{"formula": "ScZr2N3", "sg": "Immm", "xc": "r2SCAN+rVV10", "formation energy from the elements [eV/atom]": -2.13}
{"formula": "BeIn2Se4", "sg": "I-42m", "xc": "r²SCAN", "hydrogenic donor ionization energy ED [meV]": 23.9, "donor Bohr radius [Å]": 29.7, "total (electronic + ionic) dielectric constant ε0 for screening of a point charge": 10.2}